garnet-type Ca3Ge3O12Rh2 was studied in DFT (r2SCAN), where its energy offset between the first and second valence bands equals 0.00 eV.

HI2Tm (R3m) was studied in r²SCAN+rVV10, where its energy offset between the first and second valence bands equals 0.36 eV.

Within DFT (r2SCAN), CsGe2LaO6 (C2/c) is found to have an energy offset between the first and second valence bands of 0.00 eV.

Within DFT (r2SCAN), Ca2CuP3Zn2 (P63/mmc) is found to have an energy offset between the first and second valence bands of 0.00 eV.

Within r²SCAN+rVV10, In2ClF (P21/m) is found to have an energy offset between the first and second valence bands of 1.82 eV.

OsPdSb2Zr2 (I-42d) was studied in DFT (r2SCAN), where its energy offset between the first and second valence bands equals 0.00 eV.

Ac2Br2CdN2 (C2/m) was studied in r²SCAN+rVV10, where its energy offset between the first and second valence bands equals 0.00 eV.

Cs2TcOBr5 (I4mm) was studied in r²SCAN+rVV10, where its energy offset between the first and second valence bands equals 0.50 eV.

Within DFT (r2SCAN), BrINa4O (I4mm) is found to have an energy offset between the first and second valence bands of 0.00 eV.

C28H30O2S2 (P-1) was studied in r²SCAN+rVV10, where its energy offset between the first and second valence bands equals 1.04 eV.

La2(HPO3)3·2H2O (P-1) was studied in DFT (r2SCAN), where its energy offset between the first and second valence bands equals 0.00 eV.

Within DFT (r2SCAN), AgLiNa2Se2 (Ibam) is found to have an energy offset between the first and second valence bands of 0.23 eV.